Calculated properties

Li4Cr3V3W2O16 [P1, No. 1] by r²SCAN+U => average volume of lithium atoms by Bader partitioning 3.0 Å^3, average volume of chromium atoms by Bader partitioning 7.7 Å^3, average volume of vanadium atoms by Bader partitioning 7.9 Å^3, average volume of tungsten atoms by Bader partitioning 9.9 Å^3, average volume of oxygen atoms by Bader partitioning 12.9 Å^3
beta-LaYbS3 by r2SCAN => K/μ 2.26, vl 4.53 km s⁻¹, transverse elastic wave velocity vt 2.39 km s⁻¹, mean sound velocity vm 2.67 km s⁻¹, Debye temperature 276 K, κL,min 0.62 W/(m·K)
SrFeAl3 [Pm-3m, No. 221] by r²SCAN+SOC => orbital magnetic moment of iron with spins along the a axis 0.016 μ_B
ZrNi2Rh [P4/mmm, No. 123] by r2SCAN => normalized volume derivative of the magnetic moment, (V/M)(dM/dV) 2.61, hydrostatic bulk modulus 196 GPa
CaLa2Pd4Al3 [P-4m2, No. 115] by r2SCAN => NN Pd–Al separation 2.52 Å, NN Ca–Pd separation 2.77 Å, NN La–Pd separation 3.32 Å
Y3N2S [P63/mmc, No. 194] by r2SCAN => worst-axis ρ0λ 362 ×10⁻¹⁶ Ω m²
ScAg2 [I4/mmm] by r2SCAN => average volume of scandium atoms by Bader partitioning 11.4 Å^3, average volume of silver atoms by Bader partitioning 22.1 Å^3
C11H11NO3S [P-1, No. 2] by r²SCAN+rVV10 => energy separation between the two highest valence bands 0.30 eV